(11-20) trigonal NbVN2 surface (space group P3m1), t_film = 4.6 Å
functional: PBEsol
specific surface energy: 1.55 J/m^2

MnPdTe2 (space group P-3m1), (11-20) surface, 4.1 Å film
functional: MACE-MPA-0 (machine-learned potential)
specific surface energy: 0.16 J/m^2

NbAlN2 (space group P-3m1), (11-20) surface, 5.8 Å film
functional: LDA
specific surface energy: 2.77 J/m^2

(100) tetragonal GeO2 surface, t_film = 8.9 Å
functional: PBEsol
specific surface energy: 1.11 J/m^2

(111) cubic Ti3Ag surface (space group Pm-3m), t_film = 7.0 Å
functional: LDA
remark: doubtful: it includes the strain energy of another functional's geometry
specific surface energy: 2.02 J/m^2

(100) orthorhombic ordered In0.8Al0.2P surface (space group Imm2), t_film = 8.3 Å
functional: PBE+D3
remark: doubtful: it includes the strain energy of another functional's geometry
specific surface energy: 0.81 J/m^2

(100) monoclinic Y2Sc2InN5 surface (space group C2/m), t_film = 19.1 Å
functional: r2SCAN
remark: doubtful: it includes the strain energy of another functional's geometry
specific surface energy: 3.28 J/m^2

MnCo2Pd (space group P4mm), (110) surface, 3.9 Å film
functional: PBE
specific surface energy: 1.86 J/m^2

(110) tetragonal MoNi surface (space group P4/mmm), t_film = 11.1 Å
functional: rSCAN
remark: doubtful: it includes the strain energy of another functional's geometry
specific surface energy: 2.64 J/m^2

(010) CaC2-II surface (space group C2/c), t_film = 8.2 Å
functional: r2SCAN
specific surface energy: 0.95 J/m^2

NiSbS (space group P213), (001) surface, 11.7 Å film
functional: LDA
remark: doubtful: it includes the strain energy of another functional's geometry
specific surface energy: 0.87 J/m^2

(11-20) trigonal CaTiO2Te surface (space group P3m1), t_film = 3.7 Å
functional: PBEsol
remark: doubtful: it includes the strain energy of another functional's geometry
specific surface energy: 0.42 J/m^2

(100) tetragonal In2AlP2Sb surface (space group I4mm), t_film = 5.6 Å
functional: SevenNet-0 (machine-learned potential)
specific surface energy: 0.35 J/m^2

(001) rutile-type IrO2 surface, t_film = 6.3 Å
functional: PET-MAD-S 1.6 (machine-learned potential)
specific surface energy: 2.83 J/m^2

(101) tetragonal SrFe2As2 surface (space group I4/mmm), t_film = 7.4 Å
functional: PW91
remark: doubtful: it includes the strain energy of another functional's geometry
specific surface energy: 1.26 J/m^2

(010) orthorhombic IrIn2 surface (space group Fddd), t_film = 7.5 Å
functional: MACE-MPA-0 (machine-learned potential)
specific surface energy: 0.87 J/m^2